Calculated properties

amorphous HfO<sub>2</sub> with 6.7 OH groups/nm², surface O atom (bonded to H and Hf, and to Hf of the adsorbate; level with the adsorbate-free surface's top heavy atom; one of 2 alike) beside intact adsorbed HfCl4, at a coverage of 0.84/nm² by r2SCAN on r2SCAN+rVV10 geometries (remark: one small patch, and a learned potential made the glass) → Bader charge of O (ground state) -1.33 e, Bader charge of O (with the core hole, counting its charge) -0.82 e